At the r2SCAN+SOC level, La2PdCuGe2 (space group P-6m2) (+2.4% axial strain in the [1-100] direction) shows a volume of 22.9 Å³ per atom. According to r2SCAN, Pt2NiGe (space group Fmmm) has a volume of 13.9 Å³ per atom.